a-SiO_x with x = 1.75 (simulation cell: Si40O70), reaction Si-O + HBr → Si-Br + H-O of one molecule with one Si-O bond, 3-bond average, typical sites | r2SCAN+rVV10 (remark: barely checked against measurements; the glass is a bond-switching model; probably about 0.2 eV too low, to judge by coupled cluster on molecules; at some sites the attacked bond doesn't fully break; at some sites a higher saddle may lie on the way) | transition-state energy (relative to the free gas and the empty glass) 1.56 eV | activation barrier (from the molecule's lowest state beside the bond) 1.40 eV
zinc-blende Si0.5Ge0.5 in F-43m, No. 216, Pt dopant on a Si site, an ordered alloy, charge +1, spin 1/2, about C3v symmetry, nucleus: Ge with 3 Si at 2.39 to 2.42 Å and 1 Pt at 2.43 Å, 2.43 Å from the atom with the most spin, mean of 3 alike | r2SCAN on HSE06 geometries (remark: sensitive to the k-mesh; rough, as it's sensitive to the k-mesh; the isotropic part lacks core polarization) | isotropic ⁷³Ge hyperfine coupling a -2.47 MHz | axial ⁷³Ge hyperfine coupling b (A∥ = a + 2b) -1.66 MHz
amorphous Ga-Zn-O with Ga:Zn = 5:1, O atom (bonded to 3 Ga; 3.81 Å from the defect) at an O vacancy holding one H (charge -1; as H on metal; the missing O was bonded to 3 Ga; nearest metals Ga at 1.6 Å, Ga at 2.1 Å, Ga at 2.2 Å, Zn at 3.2 Å and Ga at 3.6 Å) | HSE06 on r2SCAN geometries (remark: such values missed their lab check; a learned potential made the glass; metals trap two of the electrons) | quadrupole coupling C_Q of ¹⁷O 6.03 MHz
reaction PtCl2(CO)2* → PtCl2(CO)* + CO* on Si-terminated PtSi(011) (axes b < a < c) precovered with 2.5 H per nm², supercell area of 1.58 nm² | rev-vdW-DF2 (remark: this method missed its lab check on clean surfaces' barriers; a lower path, on which other bonds change too, may exist; any barrier to entering the layer is left out) | energy of the transition state relative to the gas-phase reactant -1.53 eV
monoclinic hafnium dioxide in P21/c, No. 14, complex formed by a Mg dopant on a Hf site and a W dopant on a Hf site, lowest-energy configuration for each charge state | DFT (r2SCAN) (remark: the supercell may bias an open shell's anisotropy; not checked against measurements) | slope of the formation energy with tensile biaxial strain in the (001) plane (charge -1, Fermi level at the valence band top) 77 meV/% | slope of the formation energy with tensile strain under uniaxial stress along [100] (charge -1, Fermi level at the valence band top) -15 meV/%
alpha-aluminium oxide in R-3c, No. 167, complex formed by a Mg dopant on an Al site and a Mg dopant on an Al site, S = 1 center with charge 0, pseudo-Ci symmetry | hybrid DFT (HSE06) | net spin on all the Al atoms -0.03 electrons | net spin on all the Mg atoms 0.01 electrons | net spin on all the O atoms 2.02 electrons
amorphous In-Ga-Zn oxide (In:Ga:Zn = 10:1:1), O atom (bonded to 4 In; 3.91 Å from the defect) at an O vacancy (charge +2; the missing O was bonded to 2 In and 1 Zn; nearest metals Zn at 1.7 Å, In at 2.5 Å, In at 2.6 Å, In at 3.4 Å and In at 3.5 Å) | LAK on r2SCAN geometries (remark: such values missed their lab check; a learned potential made the glass; the sign means little, as η is near 1) | quadrupole coupling C_Q of ¹⁷O 2.02 MHz
interfacial N dangling bond backed by three Ga, with F added, in Si3N4 on the polar faces of GaN, in the GaN, 1.0 Å away from interface 2 with Si3N4, nitrogen face (000-1) | DFT (r2SCAN) (remark: one site in one model; the site was built around H, so may be tight; a lower structure may be missing; the passivant doesn't stay bonded at the defect; the defect moves or rebonds away from this site; its depth differs with its charge; not checked against measurements) | binding energy (positive if bound) relative to a free F atom (charge -1 before and after) 3.31 eV | binding energy (positive if bound) relative to a free F atom (Fermi level at mid-gap of GaN) 3.40 eV | binding energy (positive if bound) relative to a free F atom (Fermi level at the CBM of GaN) 4.58 eV
amorphous In-Ga-O with In:Ga = 1:1, O atom (bonded to 2 In and 2 Ga; 3.53 Å from the defect) at two interstitial H from a split H2 (charge 0; as one H on metal and a hydroxyl; the metals nearest to either H are In at 1.8 Å, Ga at 2.3 Å, In at 2.7 Å, In at 2.7 Å and In at 2.8 Å) | HSE06 on r2SCAN geometries (remark: such values missed their lab check; a learned potential made the glass) | quadrupole coupling C_Q of ¹⁷O 3.05 MHz
A-lanthanum(III) oxide, complex formed by a F dopant on an O site and a Zr dopant on a La site, charge -1, spin 1/2, on the O site with 6 La at a mean 2.73 Å, about C1 symmetry, nucleus: Zr with 5 O at 2.05 to 2.20 Å, part of the defect, 4.22 Å from the atom with the most spin | PBEsol on HSE06 geometries (remark: the cell is far too small for this state; the isotropic part lacks core polarization) | axial ⁹¹Zr hyperfine coupling b (A∥ = a + 2b) -1.27 MHz
InF3(01-12), reaction In(OiPr)3* → In vacancy + In(OiPr)3(g) at a top In atom (originally bonded to 6 F), 1.17 nm² cell | rev-vdW-DF2//r2SCAN+rVV10 (remark: not checked against measurements; a state may be metastable) | desorption energy of the etch product 4.29 eV
dissociation of adsorbed O3 into adsorbed O2 and O on C2H5-precovered Ru(0001) (2.9 C2H5 per nm²), supercell area of 1.02 nm² | harmonic transition-state theory on r2SCAN+rVV10//rev-vdW-DF2 (remark: the same calculation in rev-vdW-DF2 missed its lab check on clean surfaces' barriers; an adsorbed state may be short-lived; it may split as it lands; the layer rearranges into a higher form than its reference, and a lower one may exist; the search may have missed a lower arrangement of the layer; no saddle, as the path falls straight to the products; may be too fast, as any rise to the separated fragments isn't counted; a reactant or product has no intact minimum) | log10 of the backward rate constant in s⁻¹ (300 °C, per site at unit coverages) -18.9
gaseous HfCl2(NH3), name: amminedichlorohafnium | r2SCAN-D4//ωB97X-D3(BJ) (remark: not checked against measurements; this method's vertical and adiabatic electronic energies are in an impossible order, so at least one is poor) | vertical electron affinity 0.56 eV
F-terminated Si(100)-(2×1) (one F per dimer atom), surface F atom (bonded to Si, and to Al of the adsorbate; level with the adsorbate-free surface's top heavy atom) beside intact adsorbed AlMe2(OiPr), 0.85 nm⁻² coverage | r2SCAN on r2SCAN+rVV10 geometries (remark: at best metastable, as a reacted form is lower) | Bader charge of F (ground state) -0.92 e | Bader charge of F (with the core hole, counting its charge) -0.13 e
CdTe (F-43m) with Na on 6.25% of the Cd sites (9.0×10²⁰ cm⁻³), periodic array of neutral dopants, at the undoped r2SCAN+rVV10 lattice, no spin-orbit coupling | HSE06 on r2SCAN geometries (remark: this method missed its lab check) | rise of the absorption edge (undoped host with as many holes in rigid bands) 0.392 eV | optical effective mass (undoped host with as many holes in rigid bands) 0.616 m_e | unscreened plasma energy (undoped host with as many holes in rigid bands) 1.42 eV
zinc-blende GaP in F-43m, Hg on Ga's site, in its lowest form at each charge | hybrid DFT (HSE06) (remark: not checked against measurements) | transition level above valence band (0/-1) 0.14 eV | pressure coefficient of the transition level's height above the valence band (0/-1) -2 meV/GPa | pressure coefficient of the transition level's depth below the conduction band (0/-1) -18 meV/GPa